Simulation summary

formula & system & method & remark & base-10 logarithm of the product desorption rate constant in s⁻¹ at 250 °C \\
\hline
methylated a-SiO2 representing SiOCH, with surface densities of 2.8 nm⁻² for Si-CH3 and 1.4 nm⁻² for OH & reaction O-H* + Ge2H6 → O-GeH2(GeH3)* + H2, at a gas pressure of 10 Pa, in a 1.45 nm² simulation cell & transition-state theory on rev-vdW-DF2//r²SCAN+rVV10 & not checked against measurements; one patch of a glass that a learned potential made; the slab may have a lower form & 13.0 \\